Simulation summary

Task: estimate the r2SCAN+U result for triclinic calcium lanthanum molybdenum oxide (Ca₂LaMoO₆) in #2.
Answer: average electron effective mass 3.00 m₀

Q: What does DFT (r2SCAN) give for hexagonal C1 F1 Mg1 O3 Rb1 in #189?
A: The average electron effective mass is 0.57 m₀.

Q: What does DFT (r2SCAN) give for cubic C1 Fe16 Si7 U6 in #225?
A: The D(EF) is 0.87 per eV per atom.

Task: estimate the DFT (r2SCAN) result for YSc3O6 in Ia-3.
Answer: K/μ 2.20, compressional wave velocity 8.18 km/s, vt 4.35 km/s, average speed of sound 4.86 km/s, θD 621 K and κL,min 1.7 W m-1 K-1